Task: estimate the TASK result for interstitial O near the interface of monoclinic ZrO2(001) on amorphous SiO2 (2.4 Å into the monoclinic ZrO2 from interface 1, bonded to 1 O at charge +2, bonded to 1 Si + 1 Zr at charge -2) (remark: one site in one model; the defect moves or rebonds away from this site; the same calculation in HSE06 missed its lab check).
Answer: ε(0/-2) − E<sub>VBM</sub> (monoclinic ZrO<sub>2</sub>) 1.69 eV